Computed values

r2SCAN+rVV10+SOC gives PbBi2S4 (R-3m, No. 166) a me* of 0.20 m_e. r2SCAN+D3(BJ)-ATM gives Y2TeSeF2 (C2/m, No. 12) (remark: doubtful) a me* of 0.50 m_e.